formula; case; method; remark; result
clean amorphous InGaZnO₄ surface; F atom (bonded to W, and to Ga of the surface) of intact adsorbed WF6, adsorption density 0.86 nm⁻²; HSE06 ΔSCF on r2SCAN+rVV10 geometries; "not checked against measurements; one small patch, and a learned potential made the glass; partly dissociated, with a bond stretched by over 18%; a bond of the surface opens"; F 1s binding energy shift relative to F bonded to W in gas-phase WF₆ -1.85 eV
gaseous RuEt(CO); name: carbonyl(ethyl)ruthenium; ωB97X-D3(BJ); -; "Hirshfeld charge on Ru 0.27 e; Hirshfeld charge of the ethyl ligand -0.09 e; carbonyl ligand Hirshfeld charge q(CO) -0.18 e; Hirshfeld spin density on Ru 0.99; Hirshfeld-integrated spin density on the ethyl moiety 0.01; Hirshfeld spin population on the carbonyl ligand 0.00"
3R-MoS₂; carbon at the sulfur position, site 3a, first coordination shell 3 × Mo, average site–Mo distance 2.40 Å; hybrid DFT (HSE06); a further charge may be stable; "most positive stable charge 0.00 e; minimum stable charge state -1 e"
gas-phase dissociative ionization e⁻ + Mo(CO)(CNMe) → Mo(CO) + CNMe⁺ + 2 e⁻; CNMe: methyl isocyanide; ωB97M-V//ωB97X-D3(BJ); "not checked against measurements; a ground state's spin is unsure"; thermochemical reaction threshold ΔE(0 K) 13.00 eV